crystal	space group	case	theory	remark	result
wurtzite gallium nitride	-	vacancy-lithium pair (VN–LiGa), global-minimum configuration found for each charge state	hybrid DFT (HSE06)	not checked against measurements	defect relaxation volume in charge state -1 at EF = E_VBM -2.2 Å^3; V_rel (q = -1, EF = CBM) -8.3 Å^3; dΔE_f/dε for (001) in-plane biaxial strain (positive in tension), q = -1, εF = 0 at the VBM 99 meV/%; strain coefficient of the formation energy for uniaxial stress along [100], tension positive, charge state q = -1, EF = VBM 34 meV/%
(101)-oriented alpha-cristobalite SiO₂ with 4.9 Q3 Si-OH surface sites per nm²	-	band of the Hf-Cl stretch of Cl bonded to Hf (the lower in wavenumber of 2 such; one mode per cell) at the reacting site after the step O-HfCl3* + N2H4 → O-HfCl2(NHNH2)* + HCl (earlier: HfCl4 binds at O-H and loses Cl as HCl), A_cell = 1.6 nm²	rev-vdW-DF2	such values missed their lab check in r2SCAN+rVV10; the product may have lower forms; less sure, as it couples to atoms that were held	harmonic normal-mode frequency 309 1/cm
aqueous [Zr(H3SiO4)2(OH)2(H2O)3]	-	pentagonal bipyramidal, singlet, ligand bound by 2 O, protonated at O ×6; ligand, in any protonation state: silicate	B3LYP-D4/C-PCM with no outer waters	-	shortest Zr–O bond distance to the ligand 2.074 Å; longest bond length from Zr to the ligand's O 2.079 Å; shortest Zr–O(hydroxide) distance 2.006 Å; max. zirconium–hydroxide bond length r(Zr–OH) 2.083 Å; shortest Zr–OH2 bond length 2.383 Å; longest Zr–OH2 bond length 2.403 Å
C at the Σ13 (320)[001] symmetric tilt grain boundary in fcc Cu	-	one solute atom per 0.69 nm²	RPBE	only its sign in r2SCAN was checked against measurements	Rice-Wang ΔW_sep per solute, no solute migration to a better surface site after cleavage (< 0 embrittling) 0.08 eV
La-Ni-Al compound La₅Ni₂Al₃	Cmcm	r²SCAN geometry, b < c < a setting	HSE06 + Boltzmann transport with a constant mean free path	not checked against measurements	transverse ordinary magnetoresistance Δρ/ρ0 (three-axis mean, B × mean free path = 100 T·nm) 3.9 %; transverse ordinary magnetoresistance Δρ/ρ0 (three-axis mean, B × mean free path = 1000 T·nm) 84 %; ordinary (orbital) longitudinal magnetoresistance averaged over three axes at a field–mean-free-path product of 100 T nm 1.9 %; ordinary (orbital) longitudinal magnetoresistance averaged over three axes at a field–mean-free-path product of 1000 T nm 30 %
pair of neutral Na and Mn atoms in vacuum	-	lowest-lying electronic state obtained	scalar-relativistic r2SCAN	-	HOMO eigenvalue at an interatomic distance of 1 Å -2.40 eV; HOMO eigenvalue at an interatomic distance of 1.1 Å -2.21 eV; HOMO eigenvalue at an interatomic distance of 1.2 Å -2.98 eV; HOMO eigenvalue at an interatomic distance of 1.3 Å -2.87 eV; HOMO eigenvalue at an interatomic distance of 1.4 Å -2.83 eV; HOMO eigenvalue at an interatomic distance of 1.5 Å -2.84 eV
HF₂⁻-mediated Si–Sn bond scission in the SiGeSn model cluster SiF₃-SnH₃ in water	-	associative attack at 1 molar etchant, with 3 more water molecules included explicitly	ωB97M-V/SMD//B3LYP-D4	this method missed its lab check; rough, as its top isn't a saddle	Δ‡G at 25 °C (greatest increase from the reactants or any preceding local minimum) 24.8 kJ mol⁻¹; lg(k/s⁻¹) per bond from Eyring theory at 25 °C and c(etchant) = 1 mol/L 8.4; Eyring log(k2/M⁻¹ s⁻¹) per bond at 25 °C and infinite dilution 8.4
amorphous InZnO_x (In/Zn = 1/3)	-	metal with a share of the trapped electrons at an O vacancy (charge 0)	LAK ΔSCF on r2SCAN geometries	not checked against measurements; a learned potential made the glass; some sites may ionize in a larger cell; some sites aren't minima in HSE06; some sites include a lasting rearrangement of the glass	Zn 2p XPS binding-energy shift from the element's average in the defect-free film (mean over 8 Zn-occupied sites) -0.07 eV; min. ΔBE(Zn 2p) (8 Zn sites, vs. mean Zn BE of the defect-free film) -0.28 eV; Zn 2p core-level binding energy shift relative to the Zn average in the defect-free film (maximum over 8 sites where the atom is Zn) 0.15 eV; 1σ of the Zn 2p CLS (N = 8 sites with Zn as that atom) 0.16 eV
RhSi	Pnma	N migration by the interstitial mechanism, in the fastest direction, along [010]	r2SCAN + harmonic transition-state theory	not checked against measurements	log₁₀ D (D in m²/s) at 100 °C -18.3; log₁₀ D (D in m²/s) at 400 °C -13.0; log₁₀ D (D in m²/s) at 800 °C -10.5; apparent activation energy of the diffusion coefficient at 400 °C 0.89 eV; log10 of the diffusion pre-exponential factor D0 (m²/s) at 400 °C -6.4
one ruthenium atom adsorbed on the bare (001) face of β-phase Mo₂N	-	-	r2SCAN+rVV10	this method missed its lab check on metal adatoms; the slab's magnetism may be an artefact	adsorption energy referenced to the isolated gas-phase atom (negative if bound) -5.027 eV
bare MgO (100) substrate	-	surface Mg atom (bonded to 5 O, and to F of the adsorbate; 2.2 Å below the adsorbate-free surface's top heavy atom) beside reacted CF2 (split into CO (with O from the slab, on Mg) and 2 × F (on Mg)), surface coverage 0.71 nm⁻²	PBEsol ΔSCF on r2SCAN+rVV10 geometries	its lab check passed, but had no case like this; other products may be lower	magnesium 2p3/2 core-electron binding energy shift (ΔCEBE) from the same level in the substrate 0.30 eV
Ru(0001): CCCC* → 2 C2*	-	-	optB88-vdW//rev-vdW-DF2	not checked against measurements	ΔEr (each adsorbed species calculated separately) -0.18 eV
titanium	P6₃/mmc	random distribution of P on the Ti sublattice, 3.1 defects per 100 lattice sites, static lattice, directionally averaged	PBEsol + Kubo-Greenwood	not checked against measurements	residual electrical resistivity 74.8 micro-ohm cm; residual resistivity per unit defect concentration 24 μΩ cm per % of sites
bare W(110)	-	reaction C5H13O2Si* + H2 → C5H14O2Si + H* at a full inhibitor layer of trimethoxy(propyl)silane (bound by Si(nPr)(OMe)3 → SiC5H13O2* + CH2O* + ½ H2; 2.0 per nm²), 1.48 nm² cell, gas at 10 Pa	transition-state theory on optB88-vdW//r2SCAN+rVV10	r2SCAN+rVV10 missed its lab check on layers' densities and losses; a higher saddle may lie on the way; the reference surface relaxed to a lower form	activation energy for reaction out of the adsorbed state from the Arrhenius equation at 250 °C 0.10 eV; common logarithm of the forward reaction rate coefficient (per second, from the adsorbed state) at 250 °C 7.5; log10(k_−1/s⁻¹) for the reverse step at 250 °C 12.5; log10 of the reactive sticking probability at 250 °C -7.7
2H-MoSe2 (P63/mmc) with As on 2.08% of the Se sites (6.7×10²⁰ cm⁻³)	-	bulk layered crystal, periodic array of neutral dopants, at the undoped r2SCAN+rVV10 lattice, no spin-orbit coupling	TASK on r2SCAN+rVV10 geometries	not checked against measurements	number of delocalised holes introduced per dopant 1
reaction C6H6* → cyclo[CCHCHCHCHCH]* + H* on Ru/Si-terminated CsCl-type RuSi(110)	-	-	harmonic transition-state theory on RPBE//rev-vdW-DF2	the barrier may be too low, as DFT didn't follow the whole path; the reactant is unbound in this method, so this means little	log10 k_fwd (s⁻¹) at 200 °C 5.8; log10 k_fwd (s⁻¹) at 300 °C 7.2; log10 k_fwd (s⁻¹) at 400 °C 8.2
amorphous Ta₂O₅ with 4.7 OH/nm²	-	reaction O-[C5H13O2Si]* + MoO2Cl2 → O-MoO2Cl* + [C5H13O2Si]Cl at a full inhibitor layer of trimethoxy(propyl)silane (bound by Si(nPr)(OMe)3 + H* → SiC5H13O2* + CH4O; 1.6 per nm²), less one molecule per cell,, slab cell with a surface area of 1.27 nm²	r2SCAN+rVV10	not checked against measurements; one patch of a glass that a learned potential made; the separated products may be too high; the slab has a lower form	net reaction energy with reactants and products at infinite separation 0.62 eV
a-InGaZnO₄ at a low density of 5.53 g/cm³	-	O atom (bonded to 1 In, 1 Ga and 2 Zn; 2.44 Å from the defect) at an O vacancy (charge 0; the missing O was bonded to 2 In, 1 Ga and 1 Zn; nearest metals Ga at 1.4 Å, Zn at 1.6 Å, In at 2.5 Å, In at 2.9 Å and Ga at 3.1 Å)	LAK on r2SCAN geometries	such values missed their lab check; a learned potential made the glass; the sign means little, as η is near 1	¹⁷O quadrupolar coupling constant C_Q 2.53 MHz
an isolated pair of neutral Cl and Cu atoms	-	lowest electronic state found, relative to the separate atoms	scalar-relativistic MP2	not checked against measurements	E_int at R = 0.2 Å 9322.1 eV; E_int at R = 0.25 Å 5813.6 eV; E_int at R = 0.3 Å 3761.6 eV; E_int at R = 0.35 Å 2519.4 eV; E_int at R = 0.4 Å 1756.9 eV; E_int at R = 0.45 Å 1273.7 eV
bare NiAl(110)	-	surface Ni atom (bonded to 6 Al and 4 Ni, and to As of the adsorbate; level with the adsorbate-free surface's top heavy atom) beside intact adsorbed AsH3, coverage 1.08 per nm²	PBEsol ΔSCF on r2SCAN+rVV10 geometries	its lab check passed, but had no case like this; at best metastable, as a reacted form is lower	Fermi-referenced Ni 2p3/2 XPS binding energy calibrated to a single measured peak 852.94 eV; nickel 2p3/2 core-electron binding energy shift (ΔCEBE) from the same level in the substrate 0.07 eV
beta-Ga₂O₃ (C2/m) containing 3.2×10²¹ germanium atoms per cubic centimeter in place of 8.33% of its gallium atoms	-	neutral impurity under periodic boundary conditions, site surrounded by 4 O, site-symmetry group m (Cs), cell held at the undoped r2SCAN lattice, without spin-orbit coupling	TASK on r2SCAN geometries	not checked against measurements; another form is close in energy, and other methods may prefer it	EF relative to the CB edge (undoped host, rigid bands, equal number of added electrons) 1.813 eV; Fermi-level DOS of the undoped crystal in the rigid-band approximation (RBA) at the same electron density n 3.6e+21 per eV per cm³
amorphous In-Ga-Zn oxide (In:Ga:Zn = 2:1:1)	-	Zn atom (neighbours O at 1.92, 1.96, 1.99 and 2.20 Å; H at 1.69 Å; nearest metal Zn at 2.73 Å; 1.69 Å from the defect) at interstitial H (charge -1; as H on metal; nearest metals Zn at 1.7 Å, In at 1.9 Å, In at 2.6 Å, Zn at 2.7 Å and In at 3.0 Å)	LAK on r2SCAN geometries	such values missed their lab check; a learned potential made the glass; usually not the lowest form at this charge	C_Q (e²qQ/h) of ⁶⁷Zn 17.5 MHz; electric field gradient asymmetry parameter 0.20
reaction Rh(chd)* → Rh(cyclo[CH2CHCHCHCHCH])* + H* on Rh(111)	-	chd: 1,3-cyclohexadiene	harmonic transition-state theory on optB88-vdW//rev-vdW-DF2	the same calculation in rev-vdW-DF2 missed its lab check on barriers	log10 k_fwd (s⁻¹) at 200 °C 6.2; log10 k_fwd (s⁻¹) at 300 °C 7.2; log10 k_fwd (s⁻¹) at 400 °C 7.9; log₁₀(k_−1/s⁻¹), reverse step, per site with θ = 1 for each reacting adsorbate, T = 300 °C 3.9
amorphous 1:3:2 indium-gallium-zinc oxide	-	O atom (bonded to 2 Ga and 1 Zn; 2.59 Å from the defect) at an O vacancy holding one H (charge +1; as H on metal; the missing O was bonded to 3 Ga; nearest metals Ga at 1.7 Å, Ga at 2.0 Å, Ga at 2.2 Å, Ga at 3.5 Å and Ga at 3.5 Å)	LAK on r2SCAN geometries	such values missed their lab check; a learned potential made the glass	¹⁷O quadrupolar coupling constant C_Q 5.63 MHz
amorphous TiO₂ with 4.1 OH/nm²	-	(1-ethyl-1,4-cyclohexadiene)(ethylbenzene)ruthenium adsorbed, slab cell with a surface area of 1.46 nm²	optB88-vdW//r2SCAN+rVV10	not checked against measurements; crowded by its periodic images; one patch of a glass that a learned potential made	molecular E_ads, negative for exothermic adsorption -1.63 eV
ordered Hf₀.₅Zr₀.₅O₂	Pc	tungsten substituting for hafnium (WHf), total magnetic moment 2 μB for q = -2 and 1 μB for q = -3	r2SCAN + one-dimensional multiphonon theory with HSE06 coupling	one charge is never the lowest (negative U); such values missed their lab check badly, and real capture can be far faster	direct multiphonon-emission cross section for conduction-band electron capture at 300 K, q = -2 2.7e-20 cm²
electron-impact fragmentation of C₄H₂ gas into the cation CHCCC⁺ and the atomic anion H⁻	-	parent molecule: butadiyne	B2GP-PLYP-D3(BJ)//ωB97X-D3(BJ)	not checked against measurements; spin-contaminated	0 K thermochemical limit for the reaction 15.29 eV
amorphous SiCN:H dielectric whose H atomic fraction is 39% (represented by Si₃₆N₂₂C₂₈H₅₄)	-	reaction Si-N + H2S → Si-SH + H-N of one molecule with one Si-N bond, for one 1.71 Å bond chosen for a low-energy transition state, attacked Si bonded to 4 N, leaving N bonded to 1 H and 2 Si at 112° and 127° to that bond	PBE0-D3(BJ) on r2SCAN+rVV10 geometries	not checked against measurements; the glass is a bond-switching model	relative energy ΔE of the reactant complex (free gas + empty glass = 0) -0.46 eV
amorphous 4:2:3 indium-gallium-zinc oxide	-	O atom (neighbours Ga at 1.92 Å (which has 3 O), Ga at 2.02 Å (5 O), In at 2.19 Å (6 O), In at 2.22 Å (6 O); 2.96 Å from the defect) at an O vacancy (charge +1; the missing O was bonded to 1 In, 1 Ga and 1 Zn; nearest metals Ga at 1.7 Å, Zn at 1.9 Å, In at 2.1 Å, In at 3.2 Å and Ga at 3.3 Å)	HSE06 on r2SCAN geometries	not checked against measurements; a learned potential made the glass; this form is never the stable one in HSE06	Fermi contact coupling A_iso of ¹⁷O -33.4 MHz; ¹⁷O hyperfine coupling Axx (smallest-magnitude principal value) -26.4 MHz; principal ¹⁷O HFCC (middle in magnitude) -26.7 MHz; ¹⁷O hyperfine principal value (largest in magnitude) -47.0 MHz
polar o-ZrO₂ with 3.12% of the cations replaced by Mg and 1.56% of the O sites left vacant as compensation	-	Zr₃₁MgO₆₃ SQS supercell, one configuration, matched to the polar phase's (001) plane at +3% biaxial strain, own lowest-energy orientation	HSE06 on r2SCAN+rVV10 geometries	not checked against measurements	ΔE relative to the polar Pca2_1 film -23.2 meV per formula unit
AlN, layered hexagonal, buckling suppressed by constraint, cation-site dopants Mg (8.33%) and Ti (8.33%)	-	stress-free, Al₄₀Mg₄Ti₄N₄₈ SQS supercell, one configuration	HSE06 on r2SCAN+rVV10 geometries	this method missed its lab check	computed band-gap energy (counting any defect levels) 2.49 eV
amorphous HfO₂ with 6.7 OH/nm²	-	reaction [CH3O3S]* + HfCl4 → Cl* + [CH3O3S]HfCl3* at a full inhibitor layer of methanesulfonic acid (bound by MeSO3H + OH* → CH3SO3* + H2O; 4.2 per nm²), less one molecule per cell,, slab cell with a surface area of 1.19 nm²	r2SCAN+rVV10	one patch of a glass that a learned potential made; other bonds change too; the reference layer relaxed to a lower form	shorter reacting Hf-O distance at the transition state 2.18 Å; larger reactive Hf-O separation at the transition state 3.90 Å; shorter reacting Cl-Hf distance at the transition state 2.43 Å; larger reactive Cl-Hf separation at the transition state 2.89 Å